Computed values

formula, space group, method, result
LiMnTe₂, Pnnm, r2SCAN, formation energy -0.72 eV/atom
BaCu2SnS4, P3121, HSE06, magnetic moment 0.00 μB/atom
K₂Mn₂OSe₂, I4/mmm, r2SCAN+rVV10, density 4.07 g/cm³; energy above competing phases 62 meV/atom; cohesive energy 3.84 eV/atom
CuKP, P6₃/mmc, r2SCAN, density 3.28 g/cm³; energy above competing phases 92 meV/atom; cohesive energy 3.04 eV/atom; states at Fermi level 0.65 per eV per atom